According to DFT (r2SCAN), Ca2AuO2Br [R-3m, #166] ((0001) in-plane biaxial strain of -3%) has a minimum optical phonon frequency ω_min at the Γ point (imaginary modes negative) of 73.12 cm-1, a mean high-frequency relative permittivity of 4.166, a static refractive index n(0) averaged over directions of 2.041 and an optical birefringence (extraordinary minus ordinary) of -0.066.